Computed values

- cubic Ir4SrBa [F-43m]: PBE heat of formation -0.1 eV/atom
- Si: silicon with 1 Ga added and 3 Si removed, structure 2bb3f2: r2SCAN ΔE vs. initial structure -0.64 eV
- monoclinic BiSF [P21/m]: r²SCAN+rVV10 density ρ 7.86 g/cm3, signed distance to the hull of all other phases (positive above) 8 meV per atom, E_coh per atom 3.60 eV/atom
- hexagonal Zn2Cu3La [P6/mmm], (0001) surface plane: r2SCAN γ_surf 1.3 J m-2